tetragonal GeO$_2$, Ag-for-Ge substitution (AgGe), M$_{tot}$ = 1 μ_B at q = 0, M$_{tot}$ = 2 μ_B at q = -1
functional: HSE06
remark: such barriers missed their lab check, and real ones can be far lower
classical e⁻ capture barrier (CCD curve crossing, q$_{initial}$ = 0): 0.40 eV
Marcus activation energy for electron capture by the defect in charge state 0: 0.52 eV
E$_b$ (Marcus), hole capture, q = -1: 0.08 eV

the aqueous conversion of [Ce(C2H4NO2)3(H2O)3] (capped square antiprismatic, doublet, ligand bound by 3 amine N and 3 carboxyl O) to [Ce(C2H4NO2)3(H2O)2] (dodecahedral, doublet, ligand bound by 3 amine N and 3 carboxyl O), balanced by liquid water; ligand, in any protonation state: glycinate
functional: ωB97M-V/SMD//B3LYP-D4 with 12 explicit outer waters and a learned potential's vibrations
remark: not checked against measurements; unsure by about 10 kJ/mol
ΔG° at 25 °C: 11.0 kJ mol⁻¹